First-principles data

titanium disilicide in Fddd, freestanding [100]-oriented nanowire, 0.47 nm in diameter,, with a the shortest axis and c the longest, 6 atoms per repeat, as Ti2Si4, in a competing spin state with moments of up to 0.68 μB that sum to 0.81 μB | RPBE on rescaled r2SCAN geometries (remark: partly reconstructed from the ideal cut) | energy per 6-atom cell above the magnetic state with local moments of up to 1.13 μB totaling 1.59 μB: 0.077 eV
a free-standing (112) film of 8 cation layers cut from tetragonal (P42/nmc) Hf0.5Zr0.5O2, indexed on a 3.6 × 3.6 × 5.2 Å cell, Hf and Zr in alternate planes, with 1 H2O taken up on each face per 37 Å² cell | r2SCAN+rVV10 (remark: not checked against measurements; it may have no barrier to the lower form; sensitive to the arrangement of H; only metastable) | absolute vacuum-level difference between the two surfaces: 0.22 eV
an isolated pair of neutral V and Cd atoms, lowest electronic state found | scalar-relativistic r2SCAN | HOMO level at 0.6 Å separation: -2.73 eV | HOMO level at 0.7 Å separation: -3.73 eV | HOMO level at 0.8 Å separation: -3.27 eV | HOMO level at 0.9 Å separation: -3.41 eV | HOMO level at 1 Å separation: -3.76 eV | HOMO level at 1.1 Å separation: -4.03 eV
zinc sulfide in F-43m, (110) antiphase boundary, after sliding sideways from the ideal structure, under 2% tensile biaxial strain in the plane | r2SCAN meta-GGA | normal displacement across the fault (positive for expansion): 0.146 Å
gaseous InBr3(CO), name: tribromo(carbonyl)indium | ωB97X-D3(BJ) | net Hirshfeld charge on the In atom: 0.49 e | Hirshfeld partial charge on each bromine atom: -0.21 e | net Hirshfeld charge on coordinated CO: 0.15 e
rutile tin dioxide, Sn-site vacancy, charge -3, spin 1/2, about C1 symmetry, nucleus: Sn with 6 O at 1.93 to 2.12 Å, 2.1 Å from the atom with the most spin | PBEsol on HSE06 geometries | integrated spin magnetization in the atom's Voronoi volume: -0.005 electrons
interstitial O2 in amorphous Ga-Zn-O (Ga:Zn = 1:2), charge -2, as a peroxide ion, with O bonded to Zn at 2.03 Å, Zn at 2.11 Å, Zn at 2.14 Å, and O bonded to Ga at 1.97 Å | r2SCAN meta-GGA (remark: a learned potential made the glass) | O–O bond length: 1.506 Å | highest harmonic wavenumber of the defect with the host atoms frozen: 810 cm-1 | mean q_Bader of that O: -0.70 e
*CH3C(CH3)OH → *CH3C(CH3)O + *H over Mo(110) | harmonic transition-state theory on optB88-vdW//rev-vdW-DF2 (remark: the same calculation in rev-vdW-DF2 missed its lab check on barriers) | decadic logarithm of the forward rate coefficient in s⁻¹ at 200 °C: 7.5 | decadic logarithm of the forward rate coefficient in s⁻¹ at 300 °C: 8.5 | decadic logarithm of the forward rate coefficient in s⁻¹ at 400 °C: 9.2 | log10 of the reverse rate constant in s⁻¹ at 300 °C, per site at unit coverages: -4.5
low-density amorphous structure of InGaZnO4 at 4.75 grams per cubic centimetre, Ga atom (neighbours O at 1.90, 1.91, 1.95, 2.06 and 2.15 Å; nearest metal In at 3.11 Å; 2.55 Å from the defect) at interstitial H (charge +1; as a hydroxyl; nearest metals Zn at 2.5 Å, Ga at 2.6 Å, Zn at 2.6 Å, In at 2.6 Å and In at 2.8 Å) | r2SCAN meta-GGA (remark: not checked against measurements; a learned potential made the glass; without the cell's charged background, about 0.2 eV higher per unit of positive charge; with the core hole its sign may differ) | initial-state contribution to the Ga 1s binding energy shift from the average over Ga atoms in the defect-free film: 0.88 eV | initial-state Ga 1s core-level binding energy shift relative to the same atom in the defect-free structure: 0.57 eV
P21/c-ZrO2, clamped to the polar phase's (011) plane at 0% biaxial strain, in its own lowest orientation | DFT (PBEsol) (remark: not checked against measurements) | shortest lattice parameter of the pseudocubic cell: 5.107 Å | middle pseudocubic lattice parameter: 5.257 Å | max(apc, bpc, cpc): 5.405 Å
InP(100)-(2×2), ending in P dimers with one H each | r2SCAN+rVV10 (remark: a thin slab's edges, which may be those of its other face) | valence band maximum relative to vacuum: -4.93 eV | absolute CBM position (vacuum level at 0): -3.90 eV
adlayer of SiCl on the Si termination of Mo5Si3(110), 1.01 nm² cell | rev-vdW-DF2 | work function for an areal density of 4.0 adsorbates per nm²: 5.38 eV | Bader net charge per adsorbed species (mean) at 4.0/nm²: -0.07 e | work function for an areal density of 6.0 adsorbates per nm²: 5.55 eV | Bader net charge per adsorbed species (mean) at 6.0/nm²: -0.05 e | work function for an areal density of 7.0 adsorbates per nm²: 5.51 eV | Bader net charge per adsorbed species (mean) at 7.0/nm²: -0.05 e
gas-phase reaction AlH2(acac) → AlH(CH3C(O)CHC(CH2)O) + H2, acac: acetylacetonate | transition-state theory on r2SCAN-D4//PBE0-D3(BJ) with Lindemann falloff (remark: the same calculation in ωB97M-V missed its lab check on main-group rates) | log10(k/s⁻¹) at 300 °C and 100 Pa N2: -4.0
anatase TiO2 with 1 Ba for Ti and 1 O vacancy in 8 formula units, lowest arrangement found, stress-free | DFT (PBEsol) (remark: the same calculation in r2SCAN+rVV10 missed its lab check; the rutile cell is partly reconstructed; the anatase cell is probably only metastable; the anatase cell is partly reconstructed; these methods wrongly put other TiO2 phases below rutile) | energy relative to rutile: -90.7 meV per formula unit
rutile TiO2 with 2 Al for Ti and 1 O vacancy in 16 formula units, lowest arrangement found, (110) film strained 50% of the way to the lattice of SnO2, space group Cm, the ideal rutile cell's axes a ≤ b | DFT-LDA (remark: not checked against measurements; the rutile cell can't hold a distortion that may lower it; for one orientation of the dopants; undoped rutile TiO2 comes out much too soft; includes local shifts around the defects) | average polar shift of Ti in the a direction: 0.034 Å | average polar shift of Ti in the b direction: 0.034 Å | average polar shift of Ti in the c direction: 0.091 Å
silicon nitride wet-etch step in which aqueous HF with HCl breaks the Si-N bond of the model cluster Si(NH2)3-NHSiH3, 3 further explicit waters, etchant at 1 mol/L, its parts already together, associative path | r2SCAN-D4/SMD//B3LYP-D4 (remark: this method missed its lab check; the change with temperature is unreliable; probably overstates the barrier, as another protonated group would leave first; ωB97M-V's Si-N barriers are far below those from measured etch rates) | log10 of the reaction rate per bond in 1/s from the Eyring equation at 80 °C with the preassociated etchant complex at 1 M: 4.5